We ran r2SCAN on Ba6CdAu (I4/mmm) and found that its volume is 50 Å³ per atom.

When Co3Pt5 (P4/mmm) is calculated with EAM (force field) (remark: without LO-TO splitting), the top optical phonon is 240 cm⁻¹.

When ζ′-Au5Sn is calculated with r²SCAN+rVV10 (remark: doubtful: the k-mesh, or the interpolation on it, may be too coarse), the density of states within about 0.2 eV of the Fermi level is 0.266 states/eV per atom.

We ran SOGGA11 on CeRhIn (P-62m) ((0001)-plane biaxial strain: +0.75%) and found that its calculated band gap is 0.0 eV.